Calculated properties

Formula & Space group & System & Theory & Calculated bandgap energy [eV] \\
\hline
MnCuSn2S6 & Pm & - & rMS-RPBEl & 0.00 \\
Co5GeSi4(110) surface & P4/m, tetragonal & 13.6 Å thick & DFT-HSE06 & 0.00 \\
AgLaCaTe3(010) surface & P21/m, monoclinic & 6.5 Å thick & DFT-HSE06 & 1.32 \\
Ag4Ga4TeSSe6 & P1 & - & DFT-r2SCAN & 0.00 \\